When P63/mmc Mo2GaC(10-10) on I-42d CdSnAs2(101) is calculated with r2SCAN+rVV10 with HSE06 band edges (remark: this method failed a lab check: a barrier's change between two metals on one substrate), the ΦBn is -0.08 eV and the ΦBp is 0.27 eV. When Pd (111)/LaScO₃ (001) (orthorhombic perovskite structure) is calculated with r2SCAN+rVV10 with HSE06 band edges, the ΦBn is 3.01 eV.